Computed values

r2SCAN+rVV10 on r2SCAN geometries predicts that one impact of a neutral 50 eV Ar atom on (100) surface of silicon, initially bare with p(2×2) buckled dimers, after addition of 10.2 chlorine atoms per square nanometer (θ_i = 0°, aim point 0.1 Å off the centre of the largest gap between the top atoms, impact parameters 0.29 Å to Cl (1.1 Å below the top) and 0.60 Å to Si (3.0 Å below the top), T = 0 K, at the instant of maximum force on the projectile) (remark: not checked against measurements; one trajectory, not a mean) has an E_pot relative to the resting slab plus the isolated projectile of 25.30 eV.
r2SCAN ΔSCF on r2SCAN+rVV10 geometries predicts that a surface Hf atom (bonded to 6 O, and to N of the adsorbate; 2.9 Å below the adsorbate-free surface's top heavy atom) beside intact adsorbed Mo(NMe2)4 on OH-terminated amorphous HfO2 (6.7 OH nm⁻²) (θ = 0.84 nm⁻²) (remark: its lab check passed, but had no case like this; one small patch, and a learned potential made the glass; a lower magnetic state wasn't used; at best metastable, as a reacted form is lower; less sure for a transition metal in a compound) has an initial-state Hf 4f7/2 chemical shift referenced to the substrate signal of 0.42 eV.
LC-ωPBE-D3(BJ)/SMD//B3LYP-D4 gives the aqueous cleavage of the Si-H bond of SiH(NH2)2-H (a cluster model of hydrogen-rich nitride or polysilazane) by HF2⁻ (3 further explicit waters, etchant at 1 mol/L, associative path) (remark: this method missed its lab check) a reactant-complex free energy at 25 °C, referenced to the free reactants of 25.7 kJ mol⁻¹, a first transition-state free energy referenced to the reactants at infinite separation (silicon–fluorine bond formation, 25 °C) of 30.9 kJ mol⁻¹, a relative free energy ΔG of the adduct IM1 at 25 °C (separated reactants taken as zero) of -22.7 kJ mol⁻¹, a Gibbs free energy change from the free reactants to the second transition state (formation of the Si–O bond and 2 hydrogen transfers) at 25 °C of 36.8 kJ mol⁻¹, a Gibbs free energy of the second intermediate (adduct) relative to the separated reactants at 25 °C of -44.2 kJ mol⁻¹ and a Gibbs energy ΔG of the Si–H bond-breaking transition state TS3 at 25 °C referenced to infinitely separated reactants of 46.1 kJ mol⁻¹.
PBEsol gives (P, Li) co-doped rutile TiO2 with 3 P and 1 Li on Ti sites in 16 formula units (lowest in energy of the arrangements tried, relaxed to σ_ij = 0, P1 space group, indexed on the ideal rutile cell with a ≤ b) (remark: not checked against measurements; the rutile cell can't hold a distortion that may lower it) an a-axis lattice constant of 4.704 Å, a b-axis lattice constant of 4.736 Å, a cell length c of 2.924 Å, a formula-unit volume of 32.44 Å3 and a greatest deviation of any interaxial angle from 90° of 4.7 degrees.
r2SCAN+rVV10 gives a zero-bias (short-circuit) wurtzite GaN(0001) capacitor with two IrO2-terminated SrIrO3(001) contacts (8 cation planes thick, cubic perovskite SrIrO3 strained to fit the film, single domain, planes counted from the interface that the polarization points away from) (remark: not checked against measurements; an electrode reconstructed; an interface reacted) a N(E_F) in cation plane 1 of 0.047 per eV per cation, a N(E_F) in cation plane 2 of 0.0096 per eV per cation, a N(E_F) in cation plane 3 of 0.0019 per eV per cation, a N(E_F) in cation plane 4 of 0.00042 per eV per cation, a N(E_F) in cation plane 5 of 0.00027 per eV per cation and a N(E_F) in cation plane 6 of 0.0011 per eV per cation.
rev-vdW-DF2 gives adsorbed CH2 on Mo(110) with preadsorbed C6H6 at 1.7 per nm² (supercell area of 1.75 nm²) (remark: this method missed its lab check on clean surfaces) a formation energy w.r.t. CH4(g) + H2(g) of 0.21 eV.
HSE06 predicts that the Ta_Zr–Cl_O complex in m-zirconia (charge 0, spin 1, on the O site with 3 Zr at a mean 2.09 Å, about C1 symmetry, nucleus: Cl with 1 Ta at 2.36 Å, 2 Zr at 2.44 to 2.61 Å and 3 O at 2.65 to 2.71 Å, part of the defect, 2.36 Å from the atom with the most spin) (remark: the sign means little, as η is near 1) has a quadrupolar coupling constant C_Q of chlorine-35 of 11.4 MHz and a nuclear quadrupole coupling asymmetry η of 0.96.
r2SCAN gives B_i migration in VSi2 (vanadium disilicide) [P6_222, hexagonal] (at the highest-energy saddle point for 3D diffusion, B coordinated by 3 Si and 3 V) (remark: rough, from a coarse k-mesh) a relaxation volume of 10.8 Å3.
HISS gives oxygen interstitial near the interface between monoclinic HfO2(001) and amorphous SiO2 (5.1 Å into the monoclinic HfO2 from interface 2, bonded to 3 Hf + 1 O at charge +2, bonded to 3 Hf at charge -2) (remark: one site in one model; the defect moves or rebonds away from this site; not converged with the cell's size; the same calculation in HSE06 missed its lab check) a U_eff = E(q+1) + E(q−1) − 2E(q) at q = +1 of -0.73 eV.
r2SCAN predicts that the Ga vacancy in the core of the Ga-core 90° Lomer dislocation in GaAs (gallium arsenide) [F-43m, cubic] (Burgers vector 1/2⟨110⟩, line along ⟨110⟩, glide plane (001), core structure: 5/7 ring, one defect per 16.0 Å of line) (remark: not checked against measurements; the crystal between the cell's cores is strongly sheared; a neighbour fills the vacancy at the core or in the bulk) has an ε(+1/-1) − E_VBM in the bulk of 0.19 eV, an ε(-1/-2) − E_VBM in the bulk of 0.30 eV and an ε(-2/-3) − E_VBM in the bulk of 0.53 eV.
r2SCAN on r2SCAN+rVV10 geometries predicts that a C atom (bonded to 2 C and F, and to Mg of the surface) of intact adsorbed hexafluorobutadiene on clean MgO(100) slab (θ = 0.71 nm⁻²) (remark: at best metastable, as a reacted form is lower) has a ground-state partial charge on C from Bader analysis of 0.25 e, a final-state Bader charge of C, including the core-hole charge of -0.61 e and a ΔN_Bader of the adsorbate (core-hole state minus ground state, overestimates charge transfer) of 0.20.
r2SCAN with HSE06 band edges + a hydrogenic model with r2SCAN's band mass predicts that the point defect S_As in Ga7AlAs8 [F-43m, cubic] (site 16e of an ordered alloy, neighbours 1×Al and 3×Ga, ⟨d⟩ = 2.45 Å) (remark: spin-orbit coupling matters here, and is left out; this method missed its lab check) has a (+1/0) charge transition level above the VBM of 1.48 eV and a donor ionization energy (+1/0) of 0.01 eV.
r2SCAN with half a core hole gives an O atom (neighbours Ga at 1.81 Å (which has 4 O), Zn at 1.93 Å (4 O), Ga at 1.93 Å (5 O); 3.43 Å from the defect) at an O vacancy (charge +2; the missing O was bonded to 2 Ga and 1 Zn; nearest metals Ga at 1.9 Å, Ga at 2.0 Å, Zn at 2.0 Å, Zn at 3.2 Å and Ga at 3.3 Å) in amorphous gallium-zinc oxide (2:1 Ga:Zn) (1 eV smearing, energy calibration from the experimental ZnO peak position) (remark: such values missed their lab check; a learned potential made the glass; includes a lasting rearrangement of the glass) an O K-edge onset energy (σ = 0.25 Mb) of 532.38 eV, a centroid energy of the O K-edge absorption spectrum between 528 and 548 eV of 539.27 eV, a location of the 1st of 3 maxima in the O K-edge absorption cross-section of 534.4 eV, an energy of the 2nd of 3 peaks in the O K-edge XANES of 538.0 eV and an O K-edge absorption peak energy (3rd of 3 peaks) of 541.6 eV.
HSE06 on r2SCAN geometries predicts that an O atom (bonded to 1 In and 2 Ga; 3.76 Å from the defect) at an O vacancy (charge 0; the missing O was bonded to 2 In and 1 Ga; nearest metals Ga at 1.6 Å, In at 1.7 Å, In at 2.7 Å, In at 2.9 Å and Ga at 3.4 Å) in amorphous indium-gallium oxide (1:2 In:Ga) (remark: such values missed their lab check; a learned potential made the glass) has a NQCC C_Q for ¹⁷O of 5.50 MHz.
DD-PBE0 on HSE06 geometries predicts that N on O's site next to a vacancy of In in bixbyite In2O3 [Ia-3] (charge +1, spin 1/2, on the In site with 6 O at a mean 2.19 Å, about C1 symmetry, nucleus: In with 6 O at 2.14 to 2.25 Å, 3.0 Å from the atom with the most spin) (remark: this charge is never the stable one) has an e²Qq/h of ¹¹⁵In of 152 MHz and a N↑ − N↓ in the atom's Voronoi cell of 0.009 electrons.
optB88-vdW//rev-vdW-DF2 gives the reaction H2* → 2 H* on Ni-terminated δ-Ni2Si(100) (axes b < a < c) precovered with 5.7 Cl per nm² (supercell area of 1.05 nm²) (remark: the same calculation in rev-vdW-DF2 missed its lab check on clean surfaces' barriers; the barrier may be too high, as the path starts above the reactants' lowest state) an activation barrier relative to the adsorbed reactant of 0.50 eV, an E_TS − E(separately adsorbed products) of 0.46 eV, a transition-state energy referenced to the vapor-phase reactant of 0.00 eV and an E_TS(covered) − E_TS(clean), both relative to the gas phase of 0.04 eV.